First-principles data

When Co2Fr6O5 (No. 8) is calculated with r²SCAN+U+rVV10, the electron DOS mass mde is 0.34 mₑ, the effective density of states for electrons at T = 300 K is 4.9e+18 cm^-3, the energy offset of the next same-spin conduction band is 0.82 eV, the m*_DOS,h is 16 mₑ, the effective valence band density of states (300 K) is 1.6e+21 cm^-3 and the separation of the two highest valence bands in the VBM spin channel is 0.00 eV.
We ran r2SCAN on Al3CuAs2Se2 (No. 115) and found that its electron DOS mass mde is 1.1 mₑ, its effective density of states for electrons at T = 300 K is 2.9e+19 cm^-3, its spacing of the two lowest CBs is 0.00 eV, its hole effective mass is 1.1 mₑ, its m*_DOS,h is 2.5 mₑ and its effective valence band density of states (300 K) is 1e+20 cm^-3.
We ran r²SCAN+U+rVV10 on TiHgI3 (No. 188) and found that its electron DOS mass mde is 5.5 mₑ, its effective density of states for electrons at T = 300 K is 3.2e+20 cm^-3, its energy offset of the next same-spin conduction band is 0.00 eV, its hole effective mass is 0.72 mₑ, its m*_DOS,h is 2.5 mₑ and its effective valence band density of states (300 K) is 1e+20 cm^-3.
When KRbSe5 (No. 8) is calculated with r²SCAN+rVV10, the electron DOS mass mde is 1.5 mₑ, the effective density of states for electrons at T = 300 K is 4.4e+19 cm^-3, the spacing of the two lowest CBs is 0.54 eV, the hole effective mass is 0.49 mₑ, the m*_DOS,h is 0.59 mₑ and the effective valence band density of states (300 K) is 1.1e+19 cm^-3.
We ran r2SCAN on UPdPbO6 (No. 163) and found that its electron DOS mass mde is 5.1 mₑ, its effective density of states for electrons at T = 300 K is 2.9e+20 cm^-3, its spacing of the two lowest CBs is 0.00 eV, its hole effective mass is 1.3 mₑ, its m*_DOS,h is 2.1 mₑ and its effective valence band density of states (300 K) is 7.7e+19 cm^-3.
We ran r²SCAN+rVV10 on Tm3ErLi4Te8 (No. 166) and found that its electron DOS mass mde is 1.1 mₑ, its effective density of states for electrons at T = 300 K is 2.7e+19 cm^-3, its spacing of the two lowest CBs is 0.00 eV, its hole effective mass is 0.56 mₑ, its m*_DOS,h is 1.6 mₑ and its effective valence band density of states (300 K) is 5.2e+19 cm^-3.
When GeSb2Te4 (No. 160) is calculated with r²SCAN+rVV10, the electron DOS mass mde is 1.3 mₑ, the effective density of states for electrons at T = 300 K is 3.7e+19 cm^-3, the spacing of the two lowest CBs is 0.00 eV, the hole effective mass is 0.24 mₑ, the m*_DOS,h is 0.53 mₑ and the effective valence band density of states (300 K) is 9.6e+18 cm^-3.
We ran r²SCAN+rVV10 on SrCd2Br6·8H2O (No. 18) and found that its electron DOS mass mde is 0.41 mₑ, its effective density of states for electrons at T = 300 K is 6.5e+18 cm^-3, its spacing of the two lowest CBs is 0.11 eV, its hole effective mass is 3.4 mₑ, its m*_DOS,h is 5.6 mₑ and its effective valence band density of states (300 K) is 3.3e+20 cm^-3.
We ran r²SCAN+rVV10 on C10H4Br4N2 (No. 9) and found that its electron DOS mass mde is 4.8 mₑ, its effective density of states for electrons at T = 300 K is 2.6e+20 cm^-3, its spacing of the two lowest CBs is 0.06 eV, its hole effective mass is 11 mₑ, its m*_DOS,h is 10 mₑ and its effective valence band density of states (300 K) is 8.1e+20 cm^-3.
We ran r²SCAN+rVV10 on Fr2TeCl4 (No. 139) and found that its electron DOS mass mde is 4.4 mₑ, its effective density of states for electrons at T = 300 K is 2.4e+20 cm^-3, its spacing of the two lowest CBs is 0.44 eV, its hole effective mass is 10 mₑ, its m*_DOS,h is 10 mₑ and its effective valence band density of states (300 K) is 8e+20 cm^-3.
We ran r2SCAN on CmNbO4 (No. 13) and found that its electron DOS mass mde is 3.7 mₑ, its effective density of states for electrons at T = 300 K is 1.8e+20 cm^-3, its energy offset of the next same-spin conduction band is 0.07 eV, its hole effective mass is 8.4 mₑ, its m*_DOS,h is 9.1 mₑ and its effective valence band density of states (300 K) is 6.9e+20 cm^-3.
When YAgTeS (P21) is calculated with r²SCAN+rVV10, the electron DOS mass mde is 0.83 mₑ, the effective density of states for electrons at T = 300 K is 1.9e+19 cm^-3, the spacing of the two lowest CBs is 0.09 eV, the hole effective mass is 0.50 mₑ, the m*_DOS,h is 0.51 mₑ and the effective valence band density of states (300 K) is 9.2e+18 cm^-3.
When NaCdPuCl6 (P-31c) is calculated with r²SCAN+rVV10, the electron DOS mass mde is 25 mₑ, the effective density of states for electrons at T = 300 K is 3.2e+21 cm^-3, the energy offset of the next same-spin conduction band is 0.00 eV, the energy separation to the opposite-spin conduction band minimum is 1.50 eV, the m*_DOS,h is 26 mₑ and the effective valence band density of states (300 K) is 3.3e+21 cm^-3.
We ran r²SCAN+rVV10 on YCeNa2Te4 (No. 10) and found that its electron DOS mass mde is 1.8 mₑ, its effective density of states for electrons at T = 300 K is 6.1e+19 cm^-3, its energy offset of the next same-spin conduction band is 0.01 eV, its m*_DOS,h is 27 mₑ, its effective valence band density of states (300 K) is 3.4e+21 cm^-3 and its separation of the two highest valence bands in the VBM spin channel is 0.75 eV.
When Co(BF4)F (C2/c) is calculated with r²SCAN+U, the electron DOS mass mde is 44 mₑ, the effective density of states for electrons at T = 300 K is 7.2e+21 cm^-3, the energy offset of the next same-spin conduction band is 0.00 eV, the hole effective mass is 8.4 mₑ, the m*_DOS,h is 18 mₑ and the effective valence band density of states (300 K) is 2e+21 cm^-3.
When Rb4GaBr5 (I4) is calculated with r²SCAN+rVV10, the electron DOS mass mde is 5.6 mₑ, the effective density of states for electrons at T = 300 K is 3.3e+20 cm^-3, the spacing of the two lowest CBs is 0.33 eV, the hole effective mass is 1.9 mₑ, the m*_DOS,h is 5.3 mₑ and the effective valence band density of states (300 K) is 3.1e+20 cm^-3.
When Au3KRb2As2 (No. 166) is calculated with r²SCAN+rVV10, the electron DOS mass mde is 0.49 mₑ, the effective density of states for electrons at T = 300 K is 8.6e+18 cm^-3, the spacing of the two lowest CBs is 0.67 eV, the hole effective mass is 0.80 mₑ, the m*_DOS,h is 3.1 mₑ and the effective valence band density of states (300 K) is 1.4e+20 cm^-3.
We ran r2SCAN on BiBaO2Cl (No. 63) and found that its electron DOS mass mde is 2.0 mₑ, its effective density of states for electrons at T = 300 K is 7e+19 cm^-3, its spacing of the two lowest CBs is 0.50 eV, its hole effective mass is 2.8 mₑ, its m*_DOS,h is 5.8 mₑ and its effective valence band density of states (300 K) is 3.5e+20 cm^-3.
When Np2UTl3Te6 (No. 12) is calculated with r²SCAN+rVV10, the electron DOS mass mde is 1.3 mₑ, the effective density of states for electrons at T = 300 K is 3.7e+19 cm^-3, the energy offset of the next same-spin conduction band is 0.09 eV, the energy separation to the opposite-spin conduction band minimum is 0.55 eV, the hole effective mass is 1.0 mₑ and the m*_DOS,h is 0.72 mₑ.
We ran r²SCAN+rVV10 on C9H5N3S (No. 2) and found that its electron DOS mass mde is 5.1 mₑ, its effective density of states for electrons at T = 300 K is 2.9e+20 cm^-3, its spacing of the two lowest CBs is 0.16 eV, its hole effective mass is 5.7 mₑ, its m*_DOS,h is 9.6 mₑ and its effective valence band density of states (300 K) is 7.5e+20 cm^-3.
When ScBe2KF8 (No. 12) is calculated with r2SCAN, the electron DOS mass mde is 23 mₑ, the effective density of states for electrons at T = 300 K is 2.7e+21 cm^-3, the spacing of the two lowest CBs is 0.02 eV, the hole effective mass is 23 mₑ, the m*_DOS,h is 25 mₑ and the effective valence band density of states (300 K) is 3.1e+21 cm^-3.
When GdCs3F6 (No. 87) is calculated with r2SCAN, the electron DOS mass mde is 0.35 mₑ, the effective density of states for electrons at T = 300 K is 5.2e+18 cm^-3, the energy offset of the next same-spin conduction band is 0.15 eV, the energy separation to the opposite-spin conduction band minimum is 0.05 eV, the hole effective mass is 9.1 mₑ and the m*_DOS,h is 23 mₑ.
When SnZnK2Se4 (No. 121) is calculated with r²SCAN+rVV10, the electron DOS mass mde is 1.0 mₑ, the effective density of states for electrons at T = 300 K is 2.5e+19 cm^-3, the spacing of the two lowest CBs is 1.63 eV, the hole effective mass is 0.94 mₑ, the m*_DOS,h is 2.9 mₑ and the effective valence band density of states (300 K) is 1.2e+20 cm^-3.
When NbAgNa2S4 (No. 121) is calculated with r2SCAN, the electron DOS mass mde is 1.8 mₑ, the effective density of states for electrons at T = 300 K is 6.2e+19 cm^-3, the spacing of the two lowest CBs is 0.14 eV, the hole effective mass is 0.94 mₑ, the m*_DOS,h is 5.6 mₑ and the effective valence band density of states (300 K) is 3.3e+20 cm^-3.